Calculated properties

compound & symmetry & case & method & result \\
\hline
Si$_{2}$GeSn & #40 & C atom occupying a Ge lattice site (CGe), 1 in every 8 substituted & HSE06 hybrid DFT & computed energy of the lowest unoccupied state relative to the highest occupied state 0.000 eV \\
USbSe(100) surface & #129 & 6.1 Å slab & GGA-PBEsol & density of states within about 0.2 eV of the Fermi energy 2.098 states/eV per atom; DOS spin polarization near E$_{F}$ 97.55 % \\
C49 TiSi2 & Cmcm & - & GGA-PBEsol & density of states within about 0.4 eV of the Fermi energy 0.283 states/eV per atom \\
Mg$_{2}$SiTe$_{4}$ & #121 & Bi atom occupying a Si lattice site (BiSi), 1 in every 8 substituted & r2SCAN+D3(BJ)-ATM & total magnetization of the cell 1 μ_B; largest on-site spin moment 0.139 μ_B \\
La2Pt3AuAl4 & P-4m2 & neutral La interstitial, 40-atom cell & HSE06 hybrid DFT & density of states within about 0.4 eV of the Fermi energy 0.430 states/eV per atom \\
InGaS$_{2}$ & #140 & Hg atom occupying a Ga lattice site (HgGa), 1 in every 8 substituted & HSE06 hybrid DFT & density of states within about 0.4 eV of the Fermi energy 0.170 states/eV per atom \\
BaCa$_{3}$Ge$_{2}$(110) surface & #26 & 13.0 Å slab & r2SCAN meta-GGA & computed E$_{gap}$ 0.53 eV \\
MgPdGa(10$\bar{1}$0) surface & #189 & 21.3 Å slab & vdW-DF-cx & density of states within about 0.2 eV of the Fermi energy 0.338 states/eV per atom \\
HfAgZn(100) surface & #129 & 7.8 Å slab & r2SCAN meta-GGA & average nearest-neighbor distance 2.747 Å; geometric slab thickness excluding atomic radii 6.713 Å; minimum interatomic distance 2.599 Å \\
Ti3Pd5 & P4/mmm & Be substituting for Pd (next to 2 Pd and 8 Ti), 20% Be & r2SCAN meta-GGA & density of states within about 0.4 eV of the Fermi energy 0.503 states/eV per atom \\
BaCa$_{2}$Zn$_{2}$Ga$_{2}$(11$\bar{2}$0) surface & #166 & 9.1 Å slab & GGA-PBEsol & density of states within about 0.2 eV of the Fermi energy 0.575 states/eV per atom \\
WFe$_{2}$Al & #123 & - & HSEsol & density of states within about 0.2 eV of the Fermi energy 0.463 states/eV per atom; Fermi velocity averaged over the Fermi surface 4.018 10⁵ m/s \\